With HSE, we obtain for rock-salt neptunium phosphide a total magnetic moment per atom of 1.8 μB/atom.

With r²SCAN, we obtain for TiCoGe (space group P-62m) (at 5 GPa) a total magnetic moment per atom of 0.2 μB/atom.

Calculations on CeCu2BiO2Se2 (space group No. 99) with r2SCAN+SOC yield a total magnetic moment per atom of 0.1 μB/atom.

With HSE, we obtain for PuGe (space group Pnma) (+0.5% biaxial strain in the (100) plane) a total magnetic moment per atom of 2.9 μB/atom.

With rVV10, we obtain for ordered MoBr3.5Cl0.5 (space group No. 8) a total magnetic moment per atom of 0.2 μB/atom.

With LDA, we obtain for ZrPt5Co2 (space group I4/mmm) a total magnetic moment per atom of 0.6 μB/atom.

With r²SCAN, we obtain for CoCu3Pt4 (space group No. 123) (constrained to the CoCu3Al4 lattice) a total magnetic moment per atom of 0.4 μB/atom.

With GGA-PBEsol, we obtain for La2Ni4CoSi3 (space group P-4m2) (+3.6% shear strain between [100] and [001]) a total magnetic moment per atom of 0.2 μB/atom.